First-principles data

Crystal; Space group; Case; Method; Density of states within about 0.4 eV of the Fermi level [states/eV per atom]; Spin polarisation near the Fermi level [%]; Net spin moment of the cell [μB]; Largest spin moment on one atom [μB]
Ni2 Pu1 Si2; I4/mmm, #139; neutral Pu vacancy defect, cell size N_atoms = 40; DFT (PBEsol); 1.601; 5.52; 6.189; 4.707